Simulation summary

Crystal  Symmetry  System  Functional  Result
BaPbSn<sub>2</sub>F<sub>8</sub>  -  2D sheet  HSE06  electron affinity 1.38 eV
BaCaTi<sub>2</sub>O<sub>6</sub>  P4/mmm  +1.6% axial strain in the [110] direction  CHGNet 0.3.0 (machine-learned potential)  energy relative to the unstrained cell 2.159 meV/atom; uniaxial stress, positive in tension 3.408 GPa